compound & symmetry & system & method & remark & result \\
\hline
one Rh atom on free-standing monolayer h-BN with a single B vacancy, at 6% biaxial tension & - & - & r2SCAN+rVV10 & this method missed its lab check & binding energy at the most stable site, relative to the free atom (positive = bound) 8.49 eV; energy at the penetration transition state, referenced to the free atom -7.38 eV; most favourable site energy per Rh atom relative to bulk Rh -2.70 eV; formation energy of the pass-through transition state, referenced to bulk Rh -1.59 eV; energy at the global minimum site vs. adatom on the pristine sheet -7.00 eV; energy relative to an adatom on the pristine sheet at the transition state for passing through -5.89 eV \\
Al (aluminum) & Fm-3m & Ti_Al-H_i pair, 108-site cell, d_pair = 4.32 Å, 1 host neighbor in common, CN(H–Al) = 4 & RPBE on rescaled r2SCAN geometries & not checked against measurements; takes r2SCAN's k-mesh correction, which is too large for this functional; may not be converged with the k-mesh & pair binding energy (positive when binding is favorable) -0.028 eV \\
one Mn atom on free-standing pristine monolayer 1H-MoTe2 & - & - & HSE06+rVV10 on r2SCAN+rVV10 geometries & the same calculation in r2SCAN+rVV10 missed its lab check & binding energy at the most stable site, relative to the free atom (positive = bound) 1.84 eV; energy at the penetration transition state, referenced to the free atom 0.42 eV \\
single Cu atom on freestanding pristine monolayer 1H-MoTe2 & - & - & RPBE on r2SCAN+rVV10 geometries & the same calculation in r2SCAN+rVV10 missed its lab check & binding energy at the most stable site, relative to the free atom (positive = bound) 0.84 eV; energy at the penetration transition state, referenced to the free atom -0.06 eV \\
Sn adatom on free-standing graphene with a hexavacancy (one six-membered ring missing) whose 6 rim atoms are replaced by N & - & - & RPBE on r2SCAN+rVV10 geometries & the same calculation in r2SCAN+rVV10 missed its lab check & binding energy at the most stable site, relative to the free atom (positive = bound) 3.85 eV; energy at the global minimum site vs. adatom on the pristine sheet -3.87 eV \\
single Ag atom on unsupported 1H-phase WSe2 monolayer with a pore left by removing one W and its full shell of six Se & - & - & r2SCAN+rVV10 & this method missed its lab check; the empty opening is metastable & binding energy at the most stable site, relative to the free atom (positive = bound) 4.44 eV; most favourable site energy per Ag atom relative to bulk Ag -1.27 eV; energy at the global minimum site vs. adatom on the pristine sheet -3.73 eV \\
one Ta atom on free-standing pristine monolayer 1T-PtS2 & - & - & HSE06+rVV10 on r2SCAN+rVV10 geometries & the same calculation in r2SCAN+rVV10 missed its lab check; may not be converged & binding energy at the most stable site, relative to the free atom (positive = bound) 7.70 eV; energy at the penetration transition state, referenced to the free atom -4.57 eV \\
V adatom on a free-standing 1T-SnS2 monolayer containing a single top-layer S vacancy & - & - & rev-vdW-DF2 on r2SCAN+rVV10 geometries & the same calculation in r2SCAN+rVV10 missed its lab check & binding energy at the most stable site, relative to the free atom (positive = bound) 6.72 eV; energy at the penetration transition state, referenced to the free atom -3.88 eV; energy at the global minimum site vs. adatom on the pristine sheet -1.68 eV; energy relative to an adatom on the pristine sheet at the transition state for passing through 1.17 eV \\
one Sc atom on a free-standing 1H-TaS2 monolayer with a top-bottom S vacancy pair at the closest possible separation & - & - & rev-vdW-DF2 & the same calculation in r2SCAN+rVV10 missed its lab check & binding energy at the most stable site, relative to the free atom (positive = bound) 5.96 eV; energy at the penetration transition state, referenced to the free atom -3.15 eV; most favourable site energy per Sc atom relative to bulk Sc -1.84 eV; formation energy of the pass-through transition state, referenced to bulk Sc 0.97 eV; energy at the global minimum site vs. adatom on the pristine sheet 0.45 eV; energy relative to an adatom on the pristine sheet at the transition state for passing through 3.26 eV \\
single Cr atom on freestanding 1H-WSe2 monolayer with one Se vacancy in the top Se layer & - & - & HSE06+rVV10 on r2SCAN+rVV10 geometries & the same calculation in r2SCAN+rVV10 missed its lab check & binding energy at the most stable site, relative to the free atom (positive = bound) 2.73 eV; energy at the penetration transition state, referenced to the free atom 1.04 eV; energy at the global minimum site vs. adatom on the pristine sheet -1.97 eV; energy relative to an adatom on the pristine sheet at the transition state for passing through 1.80 eV \\
one Ru adatom on freestanding monolayer h-BN with a single V_B, in-plane lattice expanded by 2% biaxially & - & - & HSE06+rVV10 on r2SCAN+rVV10 geometries & the same calculation in r2SCAN+rVV10 missed its lab check & binding energy at the most stable site, relative to the free atom (positive = bound) 8.84 eV; energy at the penetration transition state, referenced to the free atom -7.18 eV; energy at the global minimum site vs. adatom on the pristine sheet -7.86 eV; energy relative to an adatom on the pristine sheet at the transition state for passing through -6.20 eV \\
lone Ni atom on substrate-free pristine single-layer graphene & - & - & r2SCAN+rVV10 & this method missed its lab check & binding energy at the most stable site, relative to the free atom (positive = bound) 1.19 eV; energy at the penetration transition state, referenced to the free atom 7.17 eV; most favourable site energy per Ni atom relative to bulk Ni 3.66 eV; formation energy of the pass-through transition state, referenced to bulk Ni 12.02 eV \\
one fluorine atom on suspended graphene containing a single carbon vacancy & - & - & rev-vdW-DF2 on r2SCAN+rVV10 geometries & barely checked against measurements & binding energy at the most stable site (relative to the free atom, positive if bound) 4.91 eV; energy relative to ½ F2 (at its deepest site) -3.74 eV \\
single Na atom on unsupported 1H-phase TaS2 monolayer with one Ta atom removed & - & - & r2SCAN+rVV10 on rev-vdW-DF2 geometries & this method missed its lab check; noisy, as this method makes the sheet falsely magnetic & binding energy at the most stable site, relative to the free atom (positive = bound) 3.44 eV; energy at the penetration transition state, referenced to the free atom -2.52 eV; energy at the global minimum site vs. adatom on the pristine sheet -0.36 eV; energy relative to an adatom on the pristine sheet at the transition state for passing through 0.56 eV \\
Ru adatom on a free-standing 1H-WS2 monolayer with two neighbouring V_S2 column vacancies, top and bottom S missing in each & - & - & RPBE on r2SCAN+rVV10 geometries & the same calculation in r2SCAN+rVV10 missed its lab check & binding energy at the most stable site, relative to the free atom (positive = bound) 4.13 eV; energy at the penetration transition state, referenced to the free atom -1.99 eV; energy at the global minimum site vs. adatom on the pristine sheet -2.20 eV; energy relative to an adatom on the pristine sheet at the transition state for passing through -0.06 eV \\
Ag & Fm-3m & In-Zn pair (In on Ag's site and Zn on Ag's site), 108-site supercell, 4.13 Å apart, on lattice sites 4.11 Å apart, sharing 4 host neighbours & PBEsol on rescaled r2SCAN geometries & the same calculation in r2SCAN missed its lab check on indium's pairs in Cu and Ag & pair binding energy (positive when binding is favorable) -0.020 eV \\
one Hf atom on free-standing monolayer 1H-MoS2 with a vacancy of one Mo and all its six S neighbours & - & - & HSE06+rVV10 on r2SCAN+rVV10 geometries & the same calculation in r2SCAN+rVV10 missed its lab check; the empty opening is metastable & binding energy at the most stable site, relative to the free atom (positive = bound) 8.74 eV; energy at the global minimum site vs. adatom on the pristine sheet -6.11 eV \\
isolated Ir atom on substrate-free single-layer h-BN with a 21.8° misorientation tilt boundary of pentagons and heptagons having homonuclear B-B bonds & - & - & HSE06+rVV10 on r2SCAN+rVV10 geometries & the same calculation in r2SCAN+rVV10 missed its lab check & binding energy at the most stable site, relative to the free atom (positive = bound) 3.03 eV; energy at the penetration transition state, referenced to the free atom -0.07 eV; energy at the global minimum site vs. adatom on the pristine sheet -2.13 eV; energy relative to an adatom on the pristine sheet at the transition state for passing through 0.83 eV \\
Cu (copper) & Fm-3m & pair of substitutional Al and Ti atoms on the Cu sublattice, supercell of 108 sites, pair distance 2.72 Å, ideal sites 2.53 Å apart, 4 shared host neighbours & r2SCAN & this method missed its lab check on indium's pairs in Cu and Ag & pair binding energy (positive when binding is favorable) -0.126 eV \\
one Cd atom on free-standing monolayer 1H-TaS2 with one Ta vacancy & - & - & RPBE on rev-vdW-DF2 geometries & the same calculation in r2SCAN+rVV10 missed its lab check & binding energy at the most stable site, relative to the free atom (positive = bound) 1.84 eV; energy at the global minimum site vs. adatom on the pristine sheet -1.83 eV \\
one Pd atom on a free-standing 1H-TaS2 monolayer with a top-bottom S vacancy pair at the closest possible separation & - & - & r2SCAN+rVV10 on rev-vdW-DF2 geometries & this method missed its lab check; noisy, as this method makes the sheet falsely magnetic & binding energy at the most stable site, relative to the free atom (positive = bound) 5.18 eV; energy at the penetration transition state, referenced to the free atom -3.91 eV; energy at the global minimum site vs. adatom on the pristine sheet -2.04 eV; energy relative to an adatom on the pristine sheet at the transition state for passing through -0.76 eV \\
Ru (ruthenium) & P6_3/mmc & pair of Al atoms, each substituting for Ru,, supercell of 96 sites, pair distance 4.36 Å, ideal sites 4.27 Å apart, 3 shared host neighbours & RPBE on rescaled r2SCAN geometries & the same calculation in r2SCAN missed its lab check on indium's pairs in Cu and Ag; the interaction reaches far, so further shells and periodic images may matter & pair binding energy (positive when binding is favorable) -0.328 eV \\
one Bi atom on free-standing pristine graphene & - & - & HSE06+rVV10 on r2SCAN+rVV10 geometries & the same calculation in r2SCAN+rVV10 missed its lab check & binding energy at the most stable site, relative to the free atom (positive = bound) 0.20 eV; energy at the penetration transition state, referenced to the free atom 14.06 eV \\
one Mg atom on a suspended graphene membrane with two adjacent carbon atoms missing & - & - & rev-vdW-DF2 on r2SCAN+rVV10 geometries & the same calculation in r2SCAN+rVV10 missed its lab check & binding energy at the most stable site, relative to the free atom (positive = bound) 1.09 eV; energy at the penetration transition state, referenced to the free atom -0.62 eV; energy at the global minimum site vs. adatom on the pristine sheet -0.94 eV; energy relative to an adatom on the pristine sheet at the transition state for passing through -0.46 eV \\
single Sc atom on suspended single-layer 1T-PtSe2 with one V_Se in the top face & - & - & r2SCAN+rVV10 & this method missed its lab check; a lower state that displaces an atom of the sheet isn't counted & binding energy at the most stable site, relative to the free atom (positive = bound) 6.36 eV; most favourable site energy per Sc atom relative to bulk Sc -2.17 eV; energy at the global minimum site vs. adatom on the pristine sheet -1.91 eV \\
one Mo atom on freestanding single-layer h-BN with an isolated N monovacancy & - & - & rev-vdW-DF2 on r2SCAN+rVV10 geometries & the same calculation in r2SCAN+rVV10 missed its lab check & binding energy at the most stable site, relative to the free atom (positive = bound) 4.06 eV; energy at the penetration transition state, referenced to the free atom -1.10 eV; energy at the global minimum site vs. adatom on the pristine sheet -3.80 eV; energy relative to an adatom on the pristine sheet at the transition state for passing through -0.85 eV \\
one Pt atom on free-standing monolayer 1T-PtSe2 with one Se vacancy in the upper face & - & - & rev-vdW-DF2 on r2SCAN+rVV10 geometries & the same calculation in r2SCAN+rVV10 missed its lab check & binding energy at the most stable site, relative to the free atom (positive = bound) 5.79 eV; energy at the penetration transition state, referenced to the free atom -2.95 eV; energy at the global minimum site vs. adatom on the pristine sheet -2.28 eV; energy relative to an adatom on the pristine sheet at the transition state for passing through 0.56 eV \\
one Co atom on free-standing graphene with a 21.8° tilt boundary of pentagons and heptagons & - & - & RPBE on r2SCAN+rVV10 geometries & the same calculation in r2SCAN+rVV10 missed its lab check & binding energy at the most stable site, relative to the free atom (positive = bound) 0.58 eV; energy at the penetration transition state, referenced to the free atom 2.90 eV; energy at the global minimum site vs. adatom on the pristine sheet -0.44 eV; energy relative to an adatom on the pristine sheet at the transition state for passing through 3.04 eV \\
one Pt atom on free-standing monolayer 1H-MoS2 with one S vacancy in the top face, under 2% biaxial tensile strain & - & - & r2SCAN+rVV10 & this method missed its lab check & binding energy at the most stable site, relative to the free atom (positive = bound) 6.05 eV; energy at the penetration transition state, referenced to the free atom -1.47 eV; most favourable site energy per Pt atom relative to bulk Pt 0.06 eV; formation energy of the pass-through transition state, referenced to bulk Pt 4.64 eV; energy at the global minimum site vs. adatom on the pristine sheet -2.79 eV; energy relative to an adatom on the pristine sheet at the transition state for passing through 1.79 eV \\
one Y atom on a free-standing 1H-MoTe2 monolayer with a top-bottom Te vacancy pair at the closest possible separation & - & - & r2SCAN+rVV10 & this method missed its lab check & binding energy at the most stable site, relative to the free atom (positive = bound) 5.28 eV; energy at the penetration transition state, referenced to the free atom -4.22 eV; most favourable site energy per Y atom relative to bulk Y -0.95 eV; formation energy of the pass-through transition state, referenced to bulk Y 0.11 eV; energy at the global minimum site vs. adatom on the pristine sheet -3.26 eV; energy relative to an adatom on the pristine sheet at the transition state for passing through -2.20 eV \\
one Nb atom on free-standing pristine monolayer 1T-ZrS2 & - & - & r2SCAN+rVV10 & this method missed its lab check; may not be converged & binding energy at the most stable site, relative to the free atom (positive = bound) 5.00 eV; energy at the penetration transition state, referenced to the free atom -2.38 eV; most favourable site energy per Nb atom relative to bulk Nb 1.76 eV; formation energy of the pass-through transition state, referenced to bulk Nb 4.38 eV \\
single Sr adatom on freestanding single-layer h-BN with an N-centred tetravacancy (central N and its three neighbours removed) & - & - & RPBE on r2SCAN+rVV10 geometries & the same calculation in r2SCAN+rVV10 missed its lab check & binding energy at the most stable site, relative to the free atom (positive = bound) 6.64 eV; energy at the penetration transition state, referenced to the free atom -6.57 eV; energy at the global minimum site vs. adatom on the pristine sheet -6.78 eV; energy relative to an adatom on the pristine sheet at the transition state for passing through -6.71 eV \\